Compound, Symmetry, Case, Method, Remark, Result, expt.
V4ZnC2S, P-6m2, "neutral C-on-S antisite, 32-atom cell, from the pure elements", DFT-PBEsol, -, formation energy E_f 1.44 eV, -
BiInTe₂(112̄0) surface, "R3m, #160", thickness t = 11.0 Å, DFT-HSE06, -, calculated minimum vertical band gap 1.043 eV, -
Ca2Mg2CuP3, P63/mmc, "neutral Ca vacancy, 48-atom cell", DFT-HSE06, "doubtful: the k-mesh, or the interpolation on it, may be too coarse", calculated largest energy gap near the Fermi level 0.383 eV; calculated E_gap (HOMO-LUMO) 0.000 eV; net spin magnetic moment per cell 0.000 μB; largest atomic spin magnetic moment 0.000 μB, -
BaAg2GeS4, I222, "(001) surface, 11.9 Å film", HSE12, -, calculated minimum vertical band gap 2.648 eV, -
Mn₃Zr₃Ge₂Si, -, "slab cut parallel to the (101̄0) plane, ~11 Å thick, indexed on the ordered crystal's axes, outermost Ge replaced by Ga", vdW-DF2, -, DOS near EF (about ±0.2 eV) 0.942 states/eV per atom; spin polarization ratio near the Fermi energy -9.19 %; largest atomic spin magnetic moment 2.743 μB, -
In₄RbI₅(100) surface, "I4/m, #87", thickness t = 10.9 Å, TASK, -, ionization energy 5.13 eV, -
BiSnNi, -, "slab cut parallel to the (112̄0) plane, roughly 8 angstroms thick, using the ordered phase's crystallographic axes", DFT-r2SCAN, doubtful, DOS near EF (about ±0.2 eV) 0.422 states/eV per atom, -
RhTeBr, "C2/m, #12", -, DFT (LDA), -, calculated minimum vertical band gap 0.464 eV, -
Sn₂Rh₄YCa, "P6̄m2, #187", -, DFT-PBEsol, -, lowest optical-branch frequency at the BZ center (negative for an imaginary mode) 56.87 cm-1, -
niobium gallium carbide MAX phase, -, "substitutional arsenic impurity at the gallium site (As_Ga), substituted fraction x = 1/8", DFT-HSE06, doubtful, substitution energy E_sub 0.10 eV, -
Nb4Ru5Co, C2/m, -, DFT-r2SCAN, -, unit cell dimension a 14.23 Å; b-axis lattice constant 4.207 Å; cell parameter along the c axis 5.359 Å; crystallographic density Dx 10.33 g/cm³; mean nearest-neighbor separation 2.604 Å; lattice angle β of the conventional cell 110.3 °, -
Zn₃Zr, "P6₃/mmc, #194", -, r2SCAN+SOC, -, DOS near EF (about ±0.4 eV) 0.372 states/eV per atom, -
PdPt₂Si₄, "R3̄m, #166", -, DFT-r2SCAN, -, unit cell dimension a 3.855 Å; cell parameter along the c axis 25.96 Å, -
Nb4WC2N3, P-6m2, "neutral W vacancy, 40-atom cell, from the pure elements", PET-OMat-S (machine-learned potential), -, formation energy E_f 2.36 eV, -
Pb₄Ca₂TeSe₃S₂, "Pmm2, #25", -, DFT (LDA), -, hole effective mass (harmonic mean over directions) 0.137 m_e, -
TiFe2Rh, F-43m, "(110) surface, 4.2 Å film", SCAN+rVV10, doubtful, magnetic moment 1.22 μB per atom, -
TiNiSi2, -, "(100) film, about 11 Å thick (on the ordered crystal's own axes), with Hf for the outermost Ti", rev-vdW-DF2, -, electron work function 4.48 eV, -
Co₂CaAs₂, "I4/mmm, #139", -, vdW-DF-cx, -, magnetic moment 0.24 μB per atom, -
Nb₄Ta₄CN₃, "P3m1, #156", "neutral interstitial carbon (Cᵢ), 48 atoms per supercell, pure elements as reference", DFT-HSE06, doubtful: it includes the strain energy of another functional's geometry, formation energy E_f -0.69 eV, -
chalcostibite copper antimony disulphide, -, -, DD-RSH-CAM, -, calculated largest energy gap near the Fermi level 1.740 eV; calculated E_gap (HOMO-LUMO) 1.740 eV, "optical gap 1.5 eV (surface oxidised to antimony oxide, optical measurements)"
TaNb5C6, R32, -, DFT (LDA), -, DOS near EF (about ±0.4 eV) 0.431 states/eV per atom, -
InGeS3, C2/m, "sheet, 1 layer", r2SCAN+D3(BJ)-ATM, -, EA 4.67 eV, -
Al₄Cu₃AgLa₂, "P4̄m2, #115", "neutral copper on the aluminum site (Cu_Al) (site 3 of 3), 30-atom simulation cell", MS-B86bl, -, DOS near EF (about ±0.4 eV) 0.624 states/eV per atom, -
At, Cmce, "sheet, 4 layers", HSE12s, -, calculated bandgap energy 1.34 eV, -